First-principles data

Q: What does rev-vdW-DF2 give for the reaction Al(Me-amd)Cl2* → AlCl2* + Me-amd* on Al/Ru-terminated RuAl(110) (Me-amd: N,N'-dimethylacetamidinate) (remark: this method puts whole depositions too far uphill)?
A: The Δ_rE for separately adsorbed species is 0.16 eV.

Task: estimate the r2SCAN+rVV10//rev-vdW-DF2 result for the step from cyclo[CCH2CH2CHCHCH2CHCH]* and O* (initial state) to cyclo[CCH2CH2CHCCH2CHCH]* and OH* (final state) on the Rh(100) facet (remark: not checked against measurements).
Answer: Δ_rE for separately adsorbed species -0.26 eV

Q: What does rev-vdW-DF2//r2SCAN+rVV10 give for the etch step *OH + *OH → *O + H2O(g) (H2O forming from OH and a neighbouring OH; once the site has reacted with 2 HF) on pristine (10-10) facet of hexagonal wurtzite ZnO (lateral cell size: 1.34 nm²) (remark: not checked against measurements; the initial surface may have a lower form)?
A: The energy change on reaction to the separated products is 2.09 eV and the reaction energy to the adsorbed products, before desorption is 0.49 eV.

Task: estimate the optB88-vdW//rev-vdW-DF2 result for adsorbed CF2C(O)CC(CF3)O → adsorbed CF2C(O)CC(CF2)O + adsorbed F on η2-CuAl(001) with Al/Cu termination, lattice axes labelled so that b < c < a (remark: not checked against measurements).
Answer: Δ_rE for separately adsorbed species -1.39 eV

Q: What does rev-vdW-DF2 give for the reaction SiBr3CH3* → SiBr2CH3* + Br* on Si-terminated HfSi(210) (axes b < c < a) (remark: not checked against measurements)?
A: The Δ_rE for separately adsorbed species is -2.07 eV.

Task: estimate the HSE06-D3(BJ)//r2SCAN+rVV10 result for the reaction O-H* + In(NMe2)3 → O-In(NMe2)2* + HNMe2 (first ligand exchange) on α-cristobalite SiO2(101) with a single-silanol surface concentration of 4.9 × 10¹⁴ cm⁻² (computational cell spanning 1.63 nm^2) (remark: not checked against measurements).
Answer: E_rxn at the preferred site among those considered (non-interacting reactants to non-interacting products) -2.01 eV

Q: What does optB88-vdW//rev-vdW-DF2 give for SiHCl3* → SiHCl2* + Cl* on Si-terminated C54-TiSi2(111) with preadsorbed N(CH3)2 at 3.7 nm⁻² (periodic surface cell of 1.36 square nanometres) (remark: not checked against measurements; the layer rearranges into a higher form than its reference, and a lower one may exist)?
A: The Δ_rE for separately adsorbed species is -0.34 eV.

Task: estimate the RPBE//r2SCAN+rVV10 result for the reaction N-SiCl3* + NH2 → N-SiCl2(NH2)* + Cl (ligand's substitution by a radical; following N-H* + SiCl4 → N-SiCl3* + HCl; the grafted Si is bonded to one NH of the surface) on beta-Si3N4 (0001) surface, 6.0 NH2/nm² + 6.0 NH/nm² (1.50 nm² simulation cell) (remark: not checked against measurements).
Answer: reaction energy from separated reactants to separated products 0.11 eV, energy change from the separated reactants to the separated products, at the energetically preferred site found 0.05 eV, ΔE_rxn from the separated reactants to the adsorbed products, prior to desorption -1.10 eV and desorption energy of the gas-phase product 1.21 eV

Task: estimate the RPBE//rev-vdW-DF2 result for the surface step AlCl2* + NiCl2* → AlCl3* + NiCl* on the aluminum-terminated (100) face of NiAl (remark: this method puts whole depositions too far uphill).
Answer: Δ_rE for separately adsorbed species -0.14 eV

Task: estimate the RPBE//rev-vdW-DF2 result for the decomposition of SiH3Cl* to SiH3* + Cl* over silicon-terminated CoSi2(111) with preadsorbed cobalt (5.4 atoms/nm²) (periodic surface cell of 1.12 square nanometres) (remark: not checked against measurements; an adsorbed state may be short-lived; it may split as it lands).
Answer: Δ_rE for separately adsorbed species -0.44 eV

Task: estimate the RPBE//rev-vdW-DF2 result for the elementary step HCOOH* → HCOO* + H* on the Ru(0001) surface precovered by 3.1 Me-amd nm⁻² (1.59 nm² cell, Me-amd: N,N'-dimethylacetamidinate) (remark: not checked against measurements).
Answer: Δ_rE for separately adsorbed species -0.21 eV

Task: estimate the rev-vdW-DF2 result for CH3CH2I(ad) → C2H5(ad) + I(ad) on Cp/Mo(110) (Cp precoverage 2.3 × 10¹⁴ cm⁻²) (periodic surface cell of 1.75 square nanometres) (remark: not checked against measurements).
Answer: Δ_rE for separately adsorbed species -2.14 eV